Compound	Symmetry	System	Functional	Remark	Result
TaNbCN	Pm	+1.5% uniaxial strain along [100]	DFT (LDA)	-	density of states within about 0.2 eV of the Fermi level 0.577 states/eV per atom
trigonal HfWN2	P3m1, #156	-	DFT-PBEsol	-	density of states within about 0.2 eV of the Fermi level 0.254 states/eV per atom; mean Fermi velocity 2.315 10⁵ m/s
tetragonal ordered Mo0.5W0.5N	P4/mmm, #123	pressurized to 2.5 GPa	PBE+SOC	-	density of states within about 0.2 eV of the Fermi level 0.717 states/eV per atom
CaF2-type CoSi2	-	-1% biaxial strain parallel to (001)	rSCAN	-	density of states within about 0.2 eV of the Fermi level 0.322 states/eV per atom; mean Fermi velocity 7.910 10⁵ m/s
trigonal HfNbCr2Al2C2	P3m1, #156	in the unit cell of NbMoCr2Al2C2	DFT (LDA)	-	density of states within about 0.2 eV of the Fermi level 0.478 states/eV per atom
Hf3NbN4	C2/m	+1.2% biaxial strain in the (010) plane	DFT-PBEsol	-	density of states within about 0.2 eV of the Fermi level 0.321 states/eV per atom; energy relative to the unstrained cell 5.288 meV/atom; mean in-plane stress, positive in tension 6.579 GPa
NiAs-type ScTe	-	+2% biaxial strain parallel to (0001)	DFT-PBE	-	density of states within about 0.2 eV of the Fermi level 0.802 states/eV per atom; energy relative to the unstrained cell 3.405 meV/atom; mean in-plane stress, positive in tension 1.114 GPa
tetragonal CrBr2	P42/mnm, #136	pressurized to 3 GPa	DFT-PBE	-	density of states within about 0.2 eV of the Fermi level 0.317 states/eV per atom; spin polarisation near the Fermi level 100 %; largest spin moment on one atom 3.765 μB
hexagonal GaS	P63/mmc, #194	starting from the wurtzite structure	optB88-vdW	-	density of states within about 0.2 eV of the Fermi level 0.384 states/eV per atom; mean Fermi velocity 6.491 10⁵ m/s; energy relative to the P-6m2 structure 285.1 meV/atom
orthorhombic NiCoB2	Pmn21, #31	-	RPBE	-	density of states within about 0.2 eV of the Fermi level 0.450 states/eV per atom
monoclinic HgPBr	Cm, #8	+1.5% equibiaxial strain in (001), other strain components zero	PBE+D3(BJ)	-	density of states within about 0.2 eV of the Fermi level 0.096 states/eV per atom; energy relative to the unstrained cell 3.467 meV/atom; mean in-plane stress, positive in tension 1.332 GPa
IrPtO4	Cmmm	-1% uniaxial strain along [100]	DFT-PBE	-	density of states within about 0.2 eV of the Fermi level 0.692 states/eV per atom; energy relative to the unstrained cell 1.418 meV/atom; uniaxial stress, positive in tension -3.883 GPa
tetragonal LaYN2	P4/mmm, #123	-	AM05	doubtful	density of states within about 0.2 eV of the Fermi level 0.085 states/eV per atom
orthorhombic ordered W0.5Mo0.5	Cmmm, #65	+0.75% biaxial strain parallel to (010)	DFT-PBE	-	density of states within about 0.2 eV of the Fermi level 0.543 states/eV per atom; mean Fermi velocity 7.584 10⁵ m/s; mean in-plane stress, positive in tension 3.405 GPa
cubic Cs2PdCuF6	Fm-3m, #225	-	DFT-PBE	-	density of states within about 0.2 eV of the Fermi level 0.408 states/eV per atom
PbBi	P4/mmm	-1% biaxial strain in the (110) plane	DFT-PBE	-	density of states within about 0.2 eV of the Fermi level 0.527 states/eV per atom; mean Fermi velocity 10.90 10⁵ m/s; mean in-plane stress, positive in tension -0.324 GPa
tetragonal HfCoGa5	P4/mmm, #123	+0.5% biaxial strain parallel to (001)	optB88-vdW	-	density of states within about 0.2 eV of the Fermi level 0.391 states/eV per atom; energy relative to the unstrained cell 0.476 meV/atom; mean in-plane stress, positive in tension 0.917 GPa
trigonal TiMoN2	P-3m1, #164	-	WC	doubtful	density of states within about 0.2 eV of the Fermi level 0.257 states/eV per atom
tetragonal ScVSi2S2	P4mm, #99	-	revTPSS	-	density of states within about 0.2 eV of the Fermi level 0.461 states/eV per atom
TiTaC2	Pmmn	-	rev-vdW-DF2	-	density of states within about 0.2 eV of the Fermi level 0.305 states/eV per atom
orthorhombic BaGe	Cmcm, #63	-	DFT-r2SCAN	-	density of states within about 0.2 eV of the Fermi level 0.256 states/eV per atom; mean Fermi velocity 3.771 10⁵ m/s
fluorite-type PtGa2	-	-	DFT (LDA)	-	density of states within about 0.2 eV of the Fermi level 0.445 states/eV per atom; mean Fermi velocity 9.347 10⁵ m/s
body-centered cubic Au	-	-	DFT-r2SCAN	-	density of states within about 0.2 eV of the Fermi level 0.273 states/eV per atom; mean Fermi velocity 14.65 10⁵ m/s; elastic constant C11 147.3 GPa; elastic constant C12 157.2 GPa; elastic constant C44 56.33 GPa
cubic MoFe2Al	Fm-3m, #225	-	DFT-PBEsol	-	density of states within about 0.2 eV of the Fermi level 0.884 states/eV per atom; mean Fermi velocity 1.897 10⁵ m/s; spin polarisation near the Fermi level 81.86 %; shear modulus (Hill average) 71.99 GPa; Young's modulus (Hill average) 196.7 GPa; elastic constant C11 288.2 GPa